Simulation summary

PbSe (space group P6₃mc, hexagonal) by hybrid DFT (HSE06) → calculated smallest direct gap 0.368 eV; vs lab value: PbSe (rocksalt, Fm-3m): smallest direct gap 0.29 eV (300 K, direct)
Pt₂NiSi₆ (space group P3̄m1, trigonal) by DFT (LDA) → density of states within about 0.2 eV of the Fermi level 0.292 states/eV per atom
Au3SF2 (space group Immm), +2.4% uniaxial strain along [100] by DFT (LDA) → density of states within about 0.2 eV of the Fermi level 0.256 states/eV per atom
TiIr (space group Cmcm) by DFT (r2SCAN) → density 13.42 g/cm³, mean distance to the nearest neighbour 2.645 Å, lattice constant a 6.897 Å, lattice constant b 8.191 Å, lattice constant c 4.207 Å, mean distance from the Ti site to its first shell of neighbours 2.750 Å
Ir₇Cu (space group Fm3̄m, cubic) by DFT (r2SCAN) (remark: doubtful) → density of states within about 0.2 eV of the Fermi level 1.280 states/eV per atom
LaRu₂Zn₂C (space group P4/mmm, tetragonal) by PET-OMAD-S (machine-learned potential) → formation energy -0.3 eV per atom
AgAl₇ (space group Cmmm, orthorhombic) by PET-MAD-S 1.6 (machine-learned potential) (remark: without LO-TO splitting) → highest zone-center phonon 345 cm⁻¹
HfZr₄ (space group I4/m, tetragonal) by hybrid DFT (HSE06) → lowest optical phonon at the zone centre (negative if imaginary) 86.67 cm⁻¹
V2Ir3Ga (space group P4/mmm) by hybrid DFT (HSE06) → density of states within about 0.2 eV of the Fermi level 0.603 states/eV per atom
ZnTiN2 (space group I-42d) by DFT (PBEsol) → birefringence (extraordinary less ordinary index) 0.095
Ta₂Ga₅Co (space group C222, orthorhombic) by MACE-MPA-0 (machine-learned potential) → volume 15 Å³ per atom
B₂BrI₅ (space group Pm, monoclinic), P = 8 GPa by rVV10 (remark: without LO-TO splitting) → highest zone-center phonon 734 cm⁻¹
Sr₅OSe₄ (space group I4/mmm, tetragonal), P = 1 GPa by DFT (r2SCAN) → volume 28 Å³ per atom
Si by DFT (LDA) → calculated band gap 0.4 eV; vs lab value: band gap 1.1 eV (diamond structure, 0 K)
CaMg7SeSTe6 (space group Pm) by DFT (r2SCAN) → density 3.495 g/cm³, mean distance to the nearest neighbour 2.643 Å, lattice constant a 7.237 Å, lattice constant b 9.039 Å, lattice constant c 7.892 Å, β of the conventional cell 90.54 °
wurtzite AlAs (space group P6₃mc, hexagonal) by hybrid DFT (HSE06) → calculated smallest direct gap 2.547 eV; vs lab value: AlAs (F-43m): smallest direct gap 3.02 eV (298 K, at zone centre)